First-principles data

formula & system & functional & remark & result \\
\hline
the gas-phase ligand exchange NbH3Cp2 + SiH2Cl2 → NbH2Cp2Cl + SiH3Cl & - & r2SCAN-D4//ωB97X-D3(BJ) & not checked against measurements; part of the path wasn't followed, so the barrier may be higher & ΔH‡(298 K) relative to separated reactants on the singlet surface 90.8 kJ/mol \\
the gas-phase protolysis Sn(CH3O)2(CH3)2 + CH3OH → Sn(CH3O)3(CH3) + CH4 & - & PBE0-D3(BJ)//ωB97X-D3(BJ) & the same calculation in ωB97M-V missed its lab check on activation energies & ΔH‡(298 K) relative to separated reactants on the singlet surface 111.1 kJ/mol \\
gas-phase protolysis Ir(cod)Cp + HI → Ir(cod)I + CpH & cod: 1,5-cyclooctadiene & PBE0-D3(BJ)//ωB97X-D3(BJ) & the same calculation in ωB97M-V missed its lab check on activation energies; the saddle lies below the separated products & ΔH‡(298 K) relative to separated reactants on the singlet surface 62.4 kJ/mol \\
gas-phase abstraction Ti(N(CH3)2)2Cl2 + NH2 → Ti(CH3NCH2)(N(CH3)2)Cl2 + NH3 & - & r2SCAN-D4//ωB97X-D3(BJ) & the same calculation in ωB97M-V missed its lab check on activation energies & activation enthalpy at 298 K relative to the separated reactants on the doublet surface -17.4 kJ/mol \\
the gas-phase protolysis Mo(OH)F5 + H2O → Mo(OH)2F4 + HF & - & r2SCAN-D4//ωB97X-D3(BJ) & the same calculation in ωB97M-V missed its lab check on activation energies & ΔH‡(298 K) relative to separated reactants on the singlet surface 36.7 kJ/mol \\
the gas-phase abstraction Ta(CH3)3Cl2 + CH3 → Ta(CH2)(CH3)2Cl2 + CH4 & - & ωB97M-V//ωB97X-D3(BJ) & this method missed its lab check on activation energies & activation enthalpy at 298 K relative to the separated reactants on the doublet surface 38.7 kJ/mol \\
the gas-phase ligand exchange TaH2(CH3)Cl2 + SiH4 → TaH3Cl2 + SiH3CH3 & - & PW6B95-D3(BJ)//ωB97X-D3(BJ) & not checked against measurements & ΔH‡(298 K) relative to separated reactants on the singlet surface 76.0 kJ/mol \\
Sb(N(CH$_{3}$)$_{2}$)3(g) + N$_{2}$H$_{4}$(g) → Sb(N(CH$_{3}$)$_{2}$)2(NH$_{2}$NH)(g) + HN(CH$_{3}$)$_{2}$(g) & - & r2SCAN-D4//ωB97X-D3(BJ) & the same calculation in ωB97M-V missed its lab check on activation energies; part of the path wasn't followed, so the barrier may be higher & ΔH‡(298 K) relative to separated reactants on the singlet surface 43.5 kJ/mol \\
the gas-phase protolysis Rh(CH2CHCH2)3 + HBr → Rh(CH2CHCH2)2Br + CH3CHCH2 & - & PBE0-D3(BJ)//ωB97X-D3(BJ) & the same calculation in ωB97M-V missed its lab check on activation energies & ΔH‡(298 K) relative to separated reactants on the singlet surface 8.3 kJ/mol \\
gas-phase abstraction Ru(dmbd)(CO)3 + O → Ru(CH3C(CH2)C(CH2)CH2)(CO)3 + OH & dmbd: 2,3-dimethylbutadiene & PBE0-D3(BJ)//ωB97X-D3(BJ) & the same calculation in ωB97M-V missed its lab check on activation energies; the saddle lies below the separated products & activation enthalpy ΔH‡ at 298 K for the triplet pathway from isolated reactants -84.2 kJ/mol \\
homogeneous gas reaction Zn(C$_{2}$H$_{5}$)$_{2}$ + O → Zn(C$_{2}$H$_{4}$)(C$_{2}$H$_{5}$) + OH (abstraction by O) & - & PW6B95-D3(BJ)//ωB97X-D3(BJ) & the same calculation in ωB97M-V missed its lab check on activation energies; the saddle lies below the separated products & activation enthalpy ΔH‡ at 298 K for the triplet pathway from isolated reactants -106.6 kJ/mol \\
the gas-phase protolysis ReCl5 + CH3OH → Re(CH3O)Cl4 + HCl & - & ωB97M-V//ωB97X-D3(BJ) & this method missed its lab check on activation energies; strong spin-orbit coupling is left out & activation enthalpy ΔH‡ at 298 K for the triplet pathway from isolated reactants -2.8 kJ/mol \\
gas-phase conversion of SiH$_{2}$I$_{2}$ to SiH$_{2}$INHC(CH$_{3}$)$_{3}$ via protonolysis by (CH$_{3}$)$_{3}$CNH$_{2}$ with release of HI & - & ωB97M-V//ωB97X-D3(BJ) & this method missed its lab check on activation energies; the saddle lies below the separated products & ΔH‡(298 K) relative to separated reactants on the singlet surface -1.5 kJ/mol \\
gas-phase oxidative addition of H$_{2}$S to W(CO)$_{5}$ to form WH(SH)(CO)$_{5}$ & - & PW6B95-D3(BJ)//ωB97X-D3(BJ) & the same calculation in ωB97M-V missed its lab check on activation energies & ΔH‡(298 K) relative to separated reactants on the singlet surface -20.2 kJ/mol \\
the gas-phase ligand exchange Ti(N(CH3)2)3Cp + SiH2Cl2 → Ti(N(CH3)2)2CpCl + SiH2ClN(CH3)2 & - & PBE0-D3(BJ)//ωB97X-D3(BJ) & not checked against measurements & ΔH‡(298 K) relative to separated reactants on the singlet surface 19.0 kJ/mol \\
the gas-phase silylation SiF4 + SiH2Cl2 → SiHCl2SiF3 + HF & - & r2SCAN-D4//ωB97X-D3(BJ) & not checked against measurements & ΔH‡(298 K) relative to separated reactants on the singlet surface 280.3 kJ/mol \\
gas-phase abstraction Cu(iPr-amd) + NH$_{2}$ → Cu(CH$_{3}$CH(CH$_{3}$)NC(CH$_{3}$)NC(CH$_{3}$)CH$_{3}$) + NH$_{3}$ & iPr-amd: N,N'-diisopropylacetamidinate & ωB97M-V//ωB97X-D3(BJ) & this method missed its lab check on activation energies; the saddle lies below the separated products & activation enthalpy at 298 K relative to the separated reactants on the doublet surface -113.3 kJ/mol \\
gas-phase reaction VOCl$_{3}$ + CH$_{3}$CH(CH$_{3}$)OH → VO(CH$_{3}$CH(CH$_{3}$)O)Cl$_{2}$ + HCl & - & PBE0-D3(BJ)//ωB97X-D3(BJ) & the same calculation in ωB97M-V missed its lab check on activation energies & ΔH‡(298 K) relative to separated reactants on the singlet surface 21.7 kJ/mol \\
gas-phase protolysis MoH2(EtCp)2 + N2H4 → MoH2(NH2NH)(EtCp) + EtCpH & EtCpH: 1-ethylcyclopentadiene & r2SCAN-D4//ωB97X-D3(BJ) & the same calculation in ωB97M-V missed its lab check on activation energies; the saddle lies below the separated products & ΔH‡(298 K) relative to separated reactants on the singlet surface 127.0 kJ/mol \\
gas-phase conversion of Sn(CH$_{3}$)$_{2}$(NH$_{2}$)$_{2}$ to Sn(CH$_{3}$)(NH$_{2}$)$_{3}$ via protonolysis by NH$_{3}$ with release of CH$_{4}$ & - & CCSD(T)//ωB97X-D3(BJ) & the same calculation in ωB97M-V missed its lab check on activation energies; its basis overbinds saddles with such heavy atoms, so the barrier is probably too low & ΔH‡(298 K) relative to separated reactants on the singlet surface 156.2 kJ/mol \\
metathesis reaction AlHF$_{2}$ + SiH$_{4}$ → AlH$_{2}$F + SiH$_{3}$F in the gas phase & - & r2SCAN-D4//ωB97X-D3(BJ) & not checked against measurements; the saddle lies below the separated products & ΔH‡(298 K) relative to separated reactants on the singlet surface 40.5 kJ/mol \\
the gas-phase oxidative addition Ru(CO)4 + H2S → RuH(SH)(CO)4 & - & CCSD(T)//ωB97X-D3(BJ) & the same calculation in ωB97M-V missed its lab check on activation energies; its basis overbinds saddles with such heavy atoms, so the barrier is probably too low & ΔH‡(298 K) relative to separated reactants on the singlet surface -31.4 kJ/mol \\
gas-phase oxidative addition Rh(EtCp)(CO) + CH3CH2I → Rh(C2H5)(EtCp)I(CO) & - & PBE0-D3(BJ)//ωB97X-D3(BJ) & the same calculation in ωB97M-V missed its lab check on activation energies; backside and radical paths weren't searched & ΔH‡(298 K) relative to separated reactants on the singlet surface -28.4 kJ/mol \\
gas-phase conversion of MoH$_{3}$Cl to MoH$_{4}$ via protonolysis by H$_{2}$ with release of HCl & - & PW6B95-D3(BJ)//ωB97X-D3(BJ) & the same calculation in ωB97M-V missed its lab check on activation energies; the saddle lies below the separated products & activation enthalpy ΔH‡ at 298 K for the triplet pathway from isolated reactants 140.9 kJ/mol \\
the gas-phase protolysis WBr2F3 + HF → WBrF4 + HBr & - & ωB97M-V//ωB97X-D3(BJ) & this method missed its lab check on activation energies; the saddle lies below the separated products; strong spin-orbit coupling is left out & activation enthalpy at 298 K relative to the separated reactants on the doublet surface -20.8 kJ/mol \\
gas-phase protolysis Sc(Me-amd)Cp2 + CH3OH → Sc(CH3O)Cp2 + HMe-amd & HMe-amd: N,N'-dimethylacetamidine, Me-amd: N,N'-dimethylacetamidinate & r2SCAN-D4//ωB97X-D3(BJ) & the same calculation in ωB97M-V missed its lab check on activation energies; the saddle lies below the separated products & ΔH‡(298 K) relative to separated reactants on the singlet surface -19.3 kJ/mol \\
gas-phase exchange reaction between SiH$_{2}$Cl$_{2}$ and Si(CH$_{3}$)$_{3}$N(CH$_{3}$)$_{2}$ to form SiHCl$_{2}$N(CH$_{3}$)$_{2}$ + SiH(CH$_{3}$)$_{3}$ & - & ωB97M-V//ωB97X-D3(BJ) & not checked against measurements; part of the path wasn't followed, so the barrier may be higher & ΔH‡(298 K) relative to separated reactants on the singlet surface 90.5 kJ/mol \\
gas-phase conversion of NbCl$_{3}$I$_{2}$ to NbCl$_{2}$I$_{3}$ via protonolysis by HI with release of HCl & - & ωB97M-V//ωB97X-D3(BJ) & this method missed its lab check on activation energies & ΔH‡(298 K) relative to separated reactants on the singlet surface 34.6 kJ/mol \\
the gas-phase protolysis MoClF3 + HF → MoF4 + HCl & - & ωB97M-V//ωB97X-D3(BJ) & this method missed its lab check on activation energies & activation enthalpy ΔH‡ at 298 K for the triplet pathway from isolated reactants 29.1 kJ/mol \\
the gas-phase protolysis NbF5 + PH3 → Nb(PH2)F4 + HF & - & ωB97M-V//ωB97X-D3(BJ) & this method missed its lab check on activation energies; the saddle lies below the separated products & ΔH‡(298 K) relative to separated reactants on the singlet surface 119.2 kJ/mol \\
gas-phase conversion of Ga(CH$_{3}$O)$_{2}$(CH$_{3}$) to Ga(CH$_{3}$O)$_{3}$ via protonolysis by CH$_{3}$OH with release of CH$_{4}$ & - & ωB97M-V//ωB97X-D3(BJ) & this method missed its lab check on activation energies & ΔH‡(298 K) relative to separated reactants on the singlet surface 66.7 kJ/mol \\
gas-phase abstraction Al(CH3CH(CH3)O)(CH3)2 + NH2 → Al(CH3CH(CH3)O)(CH2)(CH3) + NH3 & - & r2SCAN-D4//ωB97X-D3(BJ) & the same calculation in ωB97M-V missed its lab check on activation energies; the saddle lies below the separated products & activation enthalpy at 298 K relative to the separated reactants on the doublet surface -50.7 kJ/mol \\